Crystal & Space group & System & Theory & e²qQ/h for ⁶⁹Ga [MHz] & Spin density integrated over the atom's Voronoi cell [electrons] \\
\hline
gallium nitride (GaN) & - & Nb dopant on a Ga site, charge +1, spin 1/2, about C1 symmetry, nucleus: Ga with 4 N at 1.93 to 1.98 Å, 3.16 Å from the atom with the most spin & PBEsol on HSE06 geometries & 15.4 & 0.009 \\
beta-gallium oxide & C2/m & complex of a Fe dopant on a Ga site and a Mg dopant on a Ga site, charge -1, spin 5/2, on the Ga site with 6 O at a mean 2.00 Å and the Ga site with 6 O at a mean 2.00 Å, about C1 symmetry, nucleus: Ga with 4 O at 1.81 to 1.87 Å, 3.26 Å from the atom with the most spin & r2SCAN on HSE06 geometries & -16.8 & 0.011 \\